Relaxed structures from a DFT study of the aqueous cleavage of the Sn-O bond of Sn(OH)3-OSn(OH)3 (a cluster model of SnO2) by HF; 6 further explicit waters

They can include metastable forms and fragments. Learned potentials proposed many of the starting structures.

The reactants' complex (1 F, 19 H, 13 O and 2 Sn atoms, singlet), relaxed in B3LYP-D4 in a continuum of water:
35
pbc="F F F"
O 1.172 -2.828 -1.686
Sn 1.569 -1.231 -0.509
O 2.576 -0.087 -1.875
O 1.821 0.414 0.931
O -0.221 -0.253 -1.128
Sn -2.253 -0.105 -0.517
O -4.151 -0.155 0.19
O 3.207 -2.006 0.391
O -2.785 0.446 -2.362
F -1.726 1.023 3.069
O 0.511 -0.421 3.117
O -2.014 -2.032 0.032
O 0.907 1.855 -2.501
O -1.748 1.42 0.738
O 0.342 -2.152 1.062
O 0.61 2.62 0.061
H 0.317 -2.718 -2.131
H 3.462 0.137 -1.549
H 1.41 1.276 0.631
H -4.585 0.708 0.099
H 0.343 -1.642 1.915
H -2.024 0.493 -2.963
H 3.227 -2.969 0.281
H 1.428 0.214 1.823
H -2.788 -2.356 0.522
H 0.877 -0.579 4
H 0.016 0.514 -1.704
H 0.819 2.112 -3.43
H 0.721 2.587 -0.92
H -0.318 0.103 3.234
H -0.902 1.875 0.494
H -0.622 -2.206 0.758
H 1.683 1.231 -2.43
H -1.75 1.203 2.008
H 0.868 3.508 0.35

The products' complex (1 F, 19 H, 13 O and 2 Sn atoms, singlet), relaxed in B3LYP-D4 in a continuum of water:
35
pbc="F F F"
O -1.002 2.989 -0.071
Sn 0.742 1.932 -0.087
O 1.736 3.394 -1.059
O 2.43 0.594 -0.427
O -0.241 0.138 0.707
Sn 0.224 -2.488 -0.102
O -0.096 -2.813 1.873
O 1.334 2.265 1.818
O 0.55 -4.393 -0.647
F -1.805 -2.499 -0.367
O -2.509 1.746 -1.871
O 0.377 -1.521 -1.889
O 0.064 -0.509 3.207
O 2.1 -1.787 0.315
O 0.102 1.021 -1.945
O -2.777 -0.062 0.209
H -1.378 3.028 0.823
H 2.477 3.039 -1.574
H 3.253 0.934 -0.039
H -0.978 -3.19 2.02
H 0.204 -0.001 -1.936
H 0.803 -4.454 -1.582
H 1.896 3.055 1.854
H -2.127 2.387 -1.212
H -0.268 -1.879 -2.52
H -3.03 2.26 -2.505
H -0.101 0.019 1.704
H 0.961 -0.351 3.538
H -1.252 0.161 0.558
H 2.318 -0.388 -0.095
H 2.315 -1.88 1.257
H -0.857 1.208 -2.123
H 0.061 -1.446 2.869
H -2.641 -0.986 -0.095
H -2.886 0.476 -0.606

An intermediate (1 F, 19 H, 13 O and 2 Sn atoms, singlet), relaxed in B3LYP-D4 in a continuum of water:
35
pbc="F F F"
O -1.109 2.223 -1.435
Sn 0.626 1.211 -1.085
O 1.769 2.766 -1.681
O 2.446 0.195 -0.419
O -0.476 -0.363 -0.272
Sn -0.201 -2.462 -0.1
O 0.159 -2.377 -2.291
O 0.658 1.942 0.996
O 1.833 -2.19 0.026
F 0.068 -4.455 -0.248
O -2.42 0.389 1.414
O -0.274 -2.352 1.939
O 0.697 0.021 2.78
O -2.172 -2.778 -0.448
O 0.711 0.071 -2.788
O -1.82 3.038 0.998
H -0.965 2.922 -2.092
H 2.709 2.528 -1.681
H 2.258 -0.814 -0.211
H 0.4 -1.417 -2.574
H 2.86 0.584 0.369
H 2.311 -2.78 -0.578
H -0.158 2.47 1.193
H -2.339 1.369 1.422
H -1.183 -2.464 2.258
H -2.167 0.107 2.306
H 1.591 -0.16 3.105
H 0.342 -0.861 2.473
H -1.184 -0.06 0.366
H -0.626 -2.63 -2.805
H -2.647 -1.933 -0.459
H 1.515 0.237 -3.306
H 0.678 1.19 1.675
H -2.183 3.926 1.134
H -1.706 2.908 0.017

An intermediate (1 F, 19 H, 13 O and 2 Sn atoms, singlet), relaxed in B3LYP-D4 in a continuum of water:
35
pbc="F F F"
O -0.676 2.812 -0.24
Sn 1.056 1.727 -0.19
O 2.276 3.023 -1.141
O 2.652 0.28 -0.21
O -0.22 0.056 0.641
Sn 0.038 -2.409 0.205
O 2.02 -2.004 0.566
O 1.665 2.115 1.689
O -0.362 -2.636 2.203
F 0.346 -4.357 -0.17
O -0.368 -0.169 3.216
O -1.958 -2.406 -0.213
O -1.994 1.764 -2.307
O 0.409 -1.777 -1.707
O 0.486 0.747 -2.029
O -2.667 0.17 -0.122
H -0.468 3.76 -0.227
H 2.03 3.108 -2.076
H 2.414 -0.687 0.124
H 2.229 -2.094 1.51
H 0.448 -0.28 -1.928
H 0.308 -3.199 2.623
H 0.945 2.521 2.197
H 0.469 0.032 3.663
H -2.443 -2.864 0.493
H -0.346 -1.149 3.035
H -0.233 0.111 1.659
H -1.647 2.375 -1.603
H -1.201 0.215 0.356
H 3.081 0.189 -1.078
H -0.264 -2.13 -2.31
H -0.416 1.041 -2.328
H -2.354 2.318 -3.015
H -2.653 0.604 -1
H -2.602 -0.808 -0.284

The products' complex (1 F, 19 H, 13 O and 2 Sn atoms, singlet), relaxed in B3LYP-D4 in a continuum of water:
35
pbc="F F F"
O -1.014 3.747 0.419
Sn 0.694 2.676 0.613
O 1.851 3.79 -0.613
O 2.322 1.249 0.79
O -0.381 1.208 1.845
Sn 0.525 -2.206 0.233
O 0.844 -0.923 -1.334
O 1.416 3.449 2.338
O 0.057 -3.53 1.696
F 1.877 -3.49 -0.566
O -0.955 -3.248 -1.078
O 1.947 -1.174 1.318
O -2.371 0.387 -1.064
O -1.078 -1.018 0.801
O 0.069 1.471 -1.062
O -2.163 -1.702 -2.82
H -1.696 3.418 1.026
H 1.61 3.646 -1.541
H 2.133 0.243 1.023
H 1.728 -1.043 -1.713
H 0.477 0.526 -1.152
H 0.671 -4.281 1.68
H 0.843 4.169 2.644
H -1.389 -2.666 -1.785
H 1.898 -1.356 2.27
H -0.587 -4.02 -1.539
H 0.07 1.02 2.686
H -2.022 -0.17 -0.315
H -0.646 0.302 1.437
H 2.926 1.257 0.029
H -1.659 -1.49 1.418
H -0.91 1.298 -1.099
H -3.203 0.777 -0.757
H -2.316 -0.882 -2.289
H -1.567 -1.433 -3.537

The reactants' complex (1 F, 19 H, 13 O and 2 Sn atoms, singlet), relaxed in B3LYP-D4 in a continuum of water:
35
pbc="F F F"
O 0.139 -2.317 -1.069
Sn 1.32 -0.648 -1.127
O 0.371 0.2 -2.725
O 2.643 1.107 -0.946
O -0.042 0.468 0.017
Sn -2.132 0.559 0.199
O -2.084 2.558 0.515
O 2.166 -1.191 0.808
O -1.99 0.872 -1.99
F 3.519 0.907 1.352
O -2.149 -1.575 -0.312
O -1.887 0.036 2.152
O 1.12 1.778 2.028
O -4.137 0.345 0.014
O 0.274 -1.519 2.594
O 2.818 -1.589 -2.09
H 0.518 -3.026 -0.527
H 0.489 -0.31 -3.542
H -1.839 3.029 -0.297
H 1.059 2.737 1.903
H -0.541 -0.969 2.422
H -2.682 0.415 -2.497
H 1.436 -1.32 1.501
H 2.185 1.956 -1.072
H -2.701 -0.343 2.52
H -2.796 -1.798 -1.001
H 0.39 0.969 0.772
H -1.084 0.587 -2.382
H 3.531 -0.971 -2.313
H -1.234 -1.952 -0.618
H -4.565 1.212 0.09
H -0.034 -2.438 2.607
H 2.072 1.552 1.872
H 3.083 1.137 -0.011
H 2.764 -0.456 1.152
